DFT results

## orthorhombic CaInClBr2 (No. 63), neutral missing Br atom (v_Br), 30-atom supercell
TASK results
net spin moment of the cell: 1 μB
largest spin moment on one atom: 0.115 μB